Computed values

At the r2SCAN+SOC level, Cd2AgZn in P4mm shows a density of states N(E) averaged over approximately E_F ± 0.2 eV of 0.272 states/eV per atom and an average Fermi velocity of 11.48 10⁵ m/s.

At the r2SCAN meta-GGA level, CaPtAl2 in R3m (in the unit cell of BaPtAl2) shows a density of states N(E) averaged over approximately E_F ± 0.2 eV of 0.470 states/eV per atom, an average Fermi velocity of 6.525 10⁵ m/s, a direction-averaged ω_p of 5.155 eV, an intraband plasma frequency ω_p (E ∥ ab) of 5.363 eV, an unscreened plasma frequency along c of 4.714 eV and an orientation-averaged ρλ product of 14.61 10⁻¹⁶ Ω m².

According to AM05, B19 MoPt (-0.8% equibiaxial strain in (010)) has a density of states N(E) averaged over approximately E_F ± 0.2 eV of 0.746 states/eV per atom, an average Fermi velocity of 3.641 10⁵ m/s, an E_strain of 4.017 meV per atom and a mean in-plane stress (negative in compression) of -5.284 GPa.

At the HSE06 hybrid DFT level, HfTiMnAu in P4mm shows a density of states N(E) averaged over approximately E_F ± 0.2 eV of 0.577 states/eV per atom and an average Fermi velocity of 3.779 10⁵ m/s.

At the r2SCAN meta-GGA level, Ga2AlP2As in P-3m1 (at a pressure of 1.5 GPa) shows a density of states N(E) averaged over approximately E_F ± 0.2 eV of 0.384 states/eV per atom.

At the r2SCAN meta-GGA level, AuGeBi in P3m1 shows a density of states N(E) averaged over approximately E_F ± 0.2 eV of 0.449 states/eV per atom and an average Fermi velocity of 10.85 10⁵ m/s.

According to SCAN, VFeCoGa in F-43m ((001) in-plane biaxial strain of +1.6%, no out-of-plane cell relaxation) (remark: doubtful) has a density of states N(E) averaged over approximately E_F ± 0.2 eV of 0.617 states/eV per atom, an average Fermi velocity of 2.233 10⁵ m/s, a spin polarization near the Fermi level of 35.79 % and a largest single-site spin moment (m_max) of 1.273 Bohr magnetons.

According to SCAN, Ga2Al2As3Bi in R3m has a density of states N(E) averaged over approximately E_F ± 0.2 eV of 0.044 states/eV per atom.

At the vdW-DF-C09 level, Ti2ZnN in R-3m shows a density of states N(E) averaged over approximately E_F ± 0.2 eV of 0.674 states/eV per atom and an average Fermi velocity of 2.910 10⁵ m/s.

At the HSE06 hybrid DFT level, TaNbSb2 in Pmm2 shows a density of states N(E) averaged over approximately E_F ± 0.2 eV of 0.167 states/eV per atom.

At the HSE06 hybrid DFT level, Hf3Ru3BP2 in P-62m shows a density of states N(E) averaged over approximately E_F ± 0.2 eV of 0.300 states/eV per atom.

According to mBEEF, Ta2Ge in I4/mcm has a density of states N(E) averaged over approximately E_F ± 0.2 eV of 0.550 states/eV per atom.

At the GGA-PBEsol level, Ti3Zn2Ga in P4/mmm shows a density of states N(E) averaged over approximately E_F ± 0.2 eV of 0.943 states/eV per atom, a G_VRH of 50.81 GPa, a VRH Young's modulus of 134.2 GPa, a C11 of 148.3 GPa, a C12 of 114.6 GPa and a C13 of 108.5 GPa.

At the HISS level, PtCd2In in P4/mmm shows a density of states N(E) averaged over approximately E_F ± 0.2 eV of 0.220 states/eV per atom and an average Fermi velocity of 13.85 10⁵ m/s.

At the r2SCAN meta-GGA level, ZrTiSi4 in Amm2 shows a density of states N(E) averaged over approximately E_F ± 0.2 eV of 0.211 states/eV per atom, a direction-averaged ω_p of 2.831 eV and an orientation-averaged ρλ product of 31.77 10⁻¹⁶ Ω m².

According to r2SCAN meta-GGA, Pt3Cd in Pm-3m (in the unit cell of Pt3In) (remark: doubtful) has a density of states N(E) averaged over approximately E_F ± 0.2 eV of 0.946 states/eV per atom and an average Fermi velocity of 4.187 10⁵ m/s.